{"formula": "Cu₅AlZnGa", "sg": "Fmm2, No. 42", "xc": "GGA-PBEsol", "remark": "doubtful: the cell and its end members may not have kept one structure", "energy of mixing ΔE_mix (reference states: Cu₅Zn₂Ga and Cu₅Al₂Ga, both in space group I4/mmm) [meV per atom]": -2.007}